Computed values

[PBEsol] NiAl (Pm-3m), randomly distributed substitutional Ga on Al sites, 25.0 per 100 lattice sites, or 50% of the Al sites: root-mean-square displacement of atoms from their ideal lattice positions = 0.02 Å, maximum principal strain of any cell against the equal-volume ideal crystal, uncertainty up to 2 percentage points = 0.2 %
[PBEsol] LaSi2 (I41/amd), randomly placed Si vacancies, 6.2 per 100 lattice sites, or 9% of the Si sites (remark: from only one cell): root-mean-square displacement of atoms from their ideal lattice positions = 0.07 Å, maximum principal strain of any cell against the equal-volume ideal crystal, uncertainty up to 2 percentage points = 1.9 %